At the hybrid DFT (HSE06) level, Cd₄Zn₄SeO₇ (Cm, monoclinic) (close pair) (remark: doubtful: it includes the strain energy of another functional's geometry) shows an interaction energy of the pair (negative for attraction) of -0.973 eV.
At the BEEF-vdW level, tin-site aluminum in Cd₂SnO₄ (Pbam, orthorhombic) (1 in 4) shows a calculated widest gap near the Fermi level of 0.841 eV and a calculated gap between filled and empty levels of 0.000 eV.